Computed values

hybrid DFT (HSE06) run on HgCdTe2 (Pmn21), (100) surface, ending in HgCdTe2 over HgCdTe2, from the bulk band edges finished: ionization energy = 5.39 eV
r2SCAN+rVV10 run on Ba3SrCa2Te6(512) (No. 12), top layer Ba2SrCaTe4 (out of Ba3SrCa2Te6), then Ba3SrCa2Te6, from the bulk band edges finished: ionization energy = 4.54 eV
hybrid DFT (HSE06) run on ZrP2S8(001) (No. 118), top layer a half layer of S, then P, from the bulk band edges finished: ionization energy = 6.50 eV
hybrid DFT (HSE06) run on Zn2Si2SbAs3 (C2), (001) surface, ending in half a plane of Sb over Zn, from the bulk band edges finished: ionization energy = 4.83 eV
DFT (r2SCAN) run on Sc2(SeO3)(SeO4)(TeO3) (No. 14), (10-1) face, top layer a half layer of O, then O, O, a half layer of O, 2 O, SeTe, O, Sc2O2, Se2O2, Sc2O2, O, SeTe, 2 O and 2 O, from the bulk band edges finished: ionization energy = 7.80 eV
hybrid DFT (HSE06) run on HgCd2Te3(33-1) (No. 9), top layer HgCd2Te3, then HgCd2Te3, from the bulk band edges finished: ionization energy = 5.57 eV
hybrid DFT (HSE06) run on Na3SbO3(100) (No. 217), top layer Na, then 2 Na, from the bulk band edges finished: ionization energy = 4.67 eV
DFT (r2SCAN) run on SrCa(CO3)2 (Pmc21), (100) surface, ending in O over CaCO, from the bulk band edges finished: ionization energy = 6.93 eV
r2SCAN+U run on CaV2O4(010) (No. 14), top layer O, then O and Ca, from the bulk band edges finished: ionization energy = 4.37 eV
hybrid DFT (HSE06) run on AgPtF5(11-1) (No. 15), top layer Ag, then F, from the bulk band edges finished: ionization energy = 7.62 eV
hybrid DFT (HSE06) run on Bi3GaO6(010) (No. 36), top layer 2 O, then O, from the bulk band edges finished: ionization energy = 6.73 eV
hybrid DFT (HSE06) run on Ba(NH3)(BH4)2(001) (No. 62), top layer H, then 2 H, from the bulk band edges finished: ionization energy = 8.10 eV